Calculated properties

HgOZr₃ [#221], (100) surface by r²SCAN+rVV10 → surface energy per unit area 1.74 J m-2
Cl₃CuMn [#148], (0001) surface by r²SCAN+U+rVV10 → surface energy per unit area 0.14 J m-2
ZnInAlSe4 [I-4], (100) surface by r²SCAN+rVV10 → surface energy per unit area 0.64 J m-2
sodium triniobate [#59], (001) surface by r2SCAN → surface energy per unit area 0.21 J m-2
MnOSbSm [#129], (102) surface by r2SCAN → surface energy per unit area 0.72 J m-2
Cu₄La₂Zn₅ [#69], (131) surface by r2SCAN → surface energy per unit area 1.19 J m-2
Lu₆STe₂ [#14], (001) surface by r2SCAN → surface energy per unit area 0.94 J m-2
Sc4Pd3Cu [P4/mmm], (111) surface by r2SCAN → surface energy per unit area 1.43 J m-2
Nb3Si [I-4], (150) surface by r2SCAN → surface energy per unit area 2.52 J m-2
Li₂Ni₁₂Si₇ [#174], (11-20) surface, no spin by r2SCAN → surface energy per unit area 1.81 J m-2
CaFe2O4-type BaLa₂O₄, (101) surface by r2SCAN → surface energy per unit area 0.88 J m-2
As₂CoHfY [#186], (10-14) surface, no spin by r2SCAN (remark: may be polar) → surface energy per unit area 1.50 J m-2
Ca2Al3O6F [P-1], (100) surface by r²SCAN+rVV10 (remark: perhaps lowered by a distortion) → surface energy per unit area 1.02 J m-2
ZrPd [Cmcm], (110) surface by r²SCAN+rVV10 → surface energy per unit area 2.09 J m-2
Ta3Si2 [P4/mbm], (221) surface by r²SCAN+rVV10 → surface energy per unit area 2.53 J m-2
HgK₂Se₄Sn [#121], (211) surface by r2SCAN → surface energy per unit area 0.34 J m-2